DFT results

| Crystal | Space group | Method | Remark | Computed band gap [eV] | expt. |
|---|---|---|---|---|---|
| Al3CoSn2Zr3 | P-62m | r²SCAN | - | 0.00 | - |
| F7K3Se | P4/mbm | HSE06 | - | 5.58 | - |
| AsCrO6Tl | C2 | HSE06 | - | 1.95 | - |
| CrSe8Sn4 | R-3m | HSE06 | - | 0.00 | - |
| K2Pr2IrO7 | R-3c | r²SCAN | 4f levels left out | 1.03 | - |
| NbPt2ScSn2 | Pmn2_1 | HSE06 | - | 0.90 | - |
| Ta4Nb3V | P4/mmm | r²SCAN | - | 0.00 | - |
| CaInNbO5 | C2/c | HSE06 | - | 4.27 | - |
| TlGeClF6 | P1 | HSE06 | - | 2.75 | - |
| Cl3ILi4 | Pmn2_1 | HSE06 | - | 6.10 | - |
| Ac2CGe2Sc2 | I4/mmm | HSE06 | - | 0.00 | - |
| O9P3Zn | Cc | HSE06 | - | 0.00 | - |
| BCl12Y7 | R-3 | HSE06 | - | 0.00 | - |
| C10H8MnN6O4S2 | P-1 | HSE06 | - | 2.02 | - |
| CaCd2F8K | Pmmm | HSE06 | - | 2.53 | - |
| FeMn3P4 | Pm | r²SCAN | - | 0.00 | - |
| BaF8La2 | P4/mmm | HSE06 | - | 8.81 | - |
| FeGe2O6Zn | P2_1/c | r2SCAN+U | - | 1.11 | - |
| B7Fe3IO13 | R3c | HSE06 | - | 4.06 | - |
| Na3O4Sb | P2/c | HSE06 | - | 4.15 | - |
| HfO2 | P2_12_12 | HSE06 | - | 5.77 | HfO2 (phase not stated): band gap 6.0 eV (gate dielectric) |
| BaGeMn | P4/nmm | HSE06 | - | 0.00 | - |
| CuNiO6Te | P4_2nm | HSE06 | - | 1.49 | - |
| BiTeY | P4/nmm | r2SCAN+rVV10 | - | 0.00 | - |